Calculated properties

HSE06 run on Sn2CaSe3 (P-3m1, no. 164) finished: enthalpy of formation = -1.0 eV/atom
MACE-MPA-0 (machine-learned potential) run on ZrPtCuIn (P42/mmc) finished: enthalpy of formation = -0.5 eV/atom
optB88-vdW run on Rb2Pt3Se4 (Fmmm) finished: enthalpy of formation = -0.7 eV/atom
vdW-DF-cx run on AgAuIn4 (P4/mbm), 2 + 2 superlattice (remark: doubtful: it includes the strain energy of another functional's geometry) finished: enthalpy of formation = -0.1 eV/atom
PET-OMat-S (machine-learned potential) run on CdSbP (R3m, no. 160) finished: enthalpy of formation = 0.1 eV/atom
PBEsol run on Li2RbTlTeSe (Pm, no. 6), (4,4) superlattice finished: enthalpy of formation = -0.9 eV/atom
PET-OMAD-S (machine-learned potential) run on ordered MgAu2Al0.5Ga0.5 (P-6m2, no. 187), (2,2) superlattice finished: enthalpy of formation = -0.5 eV/atom
PET-OMat-S (machine-learned potential) run on PbSnPt10 (Pmmm, no. 47), (1,1) superlattice finished: enthalpy of formation = -0.1 eV/atom
HSE06 run on MnCrTi (I4mm, no. 107) finished: enthalpy of formation = 0.8 eV/atom
SCAN run on ScLuSe2 (P-6m2, no. 187), (2,2) superlattice (remark: doubtful: it includes the strain energy of another functional's geometry) finished: enthalpy of formation = -1.8 eV/atom
LDA run on ZnSbP (R3m, no. 160) finished: enthalpy of formation = 0.2 eV/atom
PET-MAD-S 1.6 (machine-learned potential) run on Sn2Mo3V3 (R-3, no. 148), (2,2) superlattice finished: enthalpy of formation = -0.1 eV/atom
MACE-MPA-0 (machine-learned potential) run on ordered Hg0.5Cd0.5S0.5Te0.25Se0.25 (R3m, no. 160), (1,1) superlattice finished: enthalpy of formation = -0.3 eV/atom
r²SCAN run on GaHf2B (R3m, no. 160) finished: enthalpy of formation = -0.5 eV/atom
PET-OMat-S (machine-learned potential) run on MoNbCN (P-6m2, no. 187), (4,4) superlattice finished: enthalpy of formation = -0.5 eV/atom
PBEsol run on AlRe4W (F-43m, no. 216) finished: enthalpy of formation = 0.3 eV/atom
MACE-MPA-0 (machine-learned potential) run on ordered CeAuSi0.5Ge0.5 (P3m1, no. 156), (1,1) superlattice finished: enthalpy of formation = -0.7 eV/atom
rSCAN run on ScAgS2 (I-42d, no. 122) (remark: doubtful: it includes the strain energy of another functional's geometry) finished: enthalpy of formation = -1.3 eV/atom
r²SCAN run on RbBrF (I4/mmm) finished: enthalpy of formation = -2.0 eV/atom
TPSS run on GaLaSe2 (Pmn21, no. 31) finished: enthalpy of formation = -1.5 eV/atom
r²SCAN run on BeCu2SiSe2S2 (Amm2), 1 + 1 superlattice finished: enthalpy of formation = -0.5 eV/atom
r²SCAN run on Nb2Ru4TiAl (P4/mmm), 2 + 2 superlattice finished: enthalpy of formation = -0.6 eV/atom
PET-OMAD-S (machine-learned potential) run on KNaCu2TeSe (P-3m1), 2 + 2 superlattice finished: enthalpy of formation = -0.5 eV/atom
PBEsol run on ordered LaPd2SbAs0.5P0.5 (P21/m, no. 11), (2,2) superlattice finished: enthalpy of formation = -1.0 eV/atom